DFT results

[r2SCAN+rVV10] AlHg6AgTe8 (space group P-42m, tetragonal), (102) surface: surface formation energy = 0.3 J/m2
[r2SCAN+rVV10] Pb3SrOSe3 (space group P4/mmm, tetragonal), (112) surface: surface formation energy = 0.1 J/m2
[DFT (r2SCAN)] Bi2TlRb2F10 (space group Pmmm, orthorhombic), (010) surface: surface formation energy = 0.2 J/m2
[DFT (r2SCAN)] Be4Ni3Al5O16 (space group C2/m), (110) surface: surface formation energy = 1.8 J/m2
[DFT (r2SCAN)] Pt4NiCo3 (space group P4/mmm, tetragonal), (201) surface: surface formation energy = 1.8 J/m2
[r2SCAN+rVV10] NbFeTe2 (space group Pmna, orthorhombic), (010) surface: surface formation energy = 0.2 J/m2
[DFT (r2SCAN)] silver titanate (space group Cmc21, orthorhombic), (100) surface: surface formation energy = 0.3 J/m2
[r2SCAN+U] Ni2SiO4 (space group Fd-3m), (100) surface: surface formation energy = 1.6 J/m2
[DFT (r2SCAN)] Ti8Fe16AlSi7 (space group Fm-3m), (110) surface, no spin: surface formation energy = 3.0 J/m2
[DFT (r2SCAN)] lithium hexafluoroaluminate (space group C2/m, monoclinic), (001) surface (remark: perhaps lowered by a distortion): surface formation energy = 0.3 J/m2
[DFT (r2SCAN)] AgCs (space group I41md, tetragonal), (101) surface (remark: may be polar): surface formation energy = 0.1 J/m2
[DFT (r2SCAN)] AlIr3Mn4 (space group P4/mmm, tetragonal), (001) surface: surface formation energy = 1.5 J/m2
[DFT (r2SCAN)] barium iodide (space group Fm-3m, cubic), (211) surface: surface formation energy = 0.2 J/m2
[DFT (r2SCAN)] chromium monotelluride (space group P63/mmc, hexagonal), (10-14) surface: surface formation energy = 0.5 J/m2
[r2SCAN+rVV10] BiTlCd4As4 (space group P2/m, monoclinic), (101) surface: surface formation energy = 0.5 J/m2
[DFT (r2SCAN)] pyroxene-type GaBiO3, (010) surface, another cut of the same face (remark: may be polar): surface formation energy = 2.0 J/m2
[DFT (r2SCAN)] ThMnCoSn2 (space group P4/nmm), (103) surface: surface formation energy = 1.1 J/m2
[r2SCAN+rVV10] Sn2InSb (space group I-42d, tetragonal), (211) surface: surface formation energy = 0.6 J/m2
[DFT (r2SCAN)] Ni4Pd3Cu (space group P4mm), (103) surface: surface formation energy = 1.8 J/m2
[DFT (r2SCAN)] CaIn (space group Pm-3m), (211) surface: surface formation energy = 0.7 J/m2
[DFT (r2SCAN)] BeB4O6(OH)2 (space group P21), (001) surface: surface formation energy = 0.8 J/m2
[DFT (r2SCAN)] AuCoMn4 (space group P42/mmc, tetragonal), (101) surface: surface formation energy = 1.7 J/m2
[DFT (r2SCAN)] Ti2GeN (space group P63/mmc), (10-11) surface: surface formation energy = 1.7 J/m2
[DFT (r2SCAN)] V6Al7LaO18 (space group R-3, rhombohedral), (3-2-12) surface (remark: may be polar): surface formation energy = 1.3 J/m2
[DFT (r2SCAN)] PbZr2O2 (space group I4/mmm), (001) surface: surface formation energy = 1.2 J/m2
[DFT (r2SCAN)] PdMn3 (space group Immm, orthorhombic), (100) surface: surface formation energy = 1.7 J/m2
[DFT (r2SCAN)] BaSrTi2O6 (space group P4/mmm), (001) surface: surface formation energy = 1.1 J/m2
[r2SCAN+rVV10] BiTaCl8 (space group C2/c), (001) surface: surface formation energy = 0.2 J/m2
[DFT (r2SCAN)] CdBaPF (space group P4/nmm, tetragonal), (103) surface: surface formation energy = 0.7 J/m2
[DFT (r2SCAN)] MgCdZn2O4 (space group I-42m), (114) surface: surface formation energy = 1.4 J/m2
[r2SCAN+rVV10] BiAgMg (space group Pnma, orthorhombic), (111) surface: surface formation energy = 0.6 J/m2
[DFT (r2SCAN)] Mn7V2Nb3 (space group R3m, rhombohedral), (10-17) surface: surface formation energy = 2.5 J/m2